| compound | space group | system | functional | result |
|---|---|---|---|---|
| CaCdO8S2 (010) surface | #38 | t_film = 6.9 Å | PBEsol | electron affinity χ 3.75 eV |
| Co2Ni3Si10 | C2/m | neutral Si interstitial, 45-atom cell | LDA | electronic density of states near the Fermi level (within about 0.4 eV) 0.244 states/eV per atom |